DFT results

r²SCAN run on Sn2Ge3Si3 in Pm, neutral Si interstitial, 32-atom cell finished: electronic density of states near the Fermi level (within about 0.4 eV) = 0.084 states/eV per atom
PBE run on VSe2, arsenic-on-selenium substitution in a sheet, 4.17% As doping finished: electronic density of states near the Fermi level (within about 0.4 eV) = 0.605 states/eV per atom, spin polarisation near the Fermi level = 5.74 %, total spin magnetic moment of the cell = 6.997 Bohr magnetons, max. atomic spin moment ms = 0.665 Bohr magnetons
PBEsol run on ZrCo2 in Fd-3m, neutral N interstitial, 24-atom cell finished: electronic density of states near the Fermi level (within about 0.4 eV) = 1.147 states/eV per atom, total spin magnetic moment of the cell = 0.018 Bohr magnetons, max. atomic spin moment ms = 0.004 Bohr magnetons
LDA run on Hf3W3C5 in Cm, B substituting for C (site 3 of 3), 6.67% B finished: electronic density of states near the Fermi level (within about 0.4 eV) = 0.334 states/eV per atom
r²SCAN run on PbGe9 in Cm finished: electronic density of states near the Fermi level (within about 0.4 eV) = 0.076 states/eV per atom
r2SCAN+D4 run on Se3S in Im-3m finished: electronic density of states near the Fermi level (within about 0.4 eV) = 0.477 states/eV per atom, modulus of rigidity (Hill average) = 11.39 GPa, E_Hill = 32.69 GPa, Poisson's ratio (Voigt–Reuss–Hill average) = 0.435
r2SCAN+rVV10 run on TaMoS4 in Pm (remark: doubtful) finished: electronic density of states near the Fermi level (within about 0.4 eV) = 0.392 states/eV per atom
PBE run on Hf2TiN3 in C2/m finished: electronic density of states near the Fermi level (within about 0.4 eV) = 0.370 states/eV per atom
PBE run on Al3Ag in Pm-3m, neutral silver-on-aluminum antisite defect, 32 atoms/cell (remark: doubtful) finished: electronic density of states near the Fermi level (within about 0.4 eV) = 0.361 states/eV per atom
PBEsol run on MgZrInC in P-6m2 finished: electronic density of states near the Fermi level (within about 0.4 eV) = 0.294 states/eV per atom
PBE run on NaTi2O3 in P-3m1, F substituting for O (6-fold site), 8.33% F finished: electronic density of states near the Fermi level (within about 0.4 eV) = 0.422 states/eV per atom
PBE run on CuHf2Sb3 in P-4m2, neutral hafnium monovacancy, 24 atoms/cell finished: electronic density of states near the Fermi level (within about 0.4 eV) = 0.548 states/eV per atom
PBE+D3 run on pyrite CuS2 finished: electronic density of states near the Fermi level (within about 0.4 eV) = 0.472 states/eV per atom
PBE run on NbSSe in P3m1 (remark: doubtful) finished: electronic density of states near the Fermi level (within about 0.4 eV) = 0.702 states/eV per atom
PBE run on B11 TiAu in P4/nmm finished: electronic density of states near the Fermi level (within about 0.4 eV) = 0.621 states/eV per atom
PBEsol run on Ru7Ir3 in P3m1 finished: electronic density of states near the Fermi level (within about 0.4 eV) = 0.840 states/eV per atom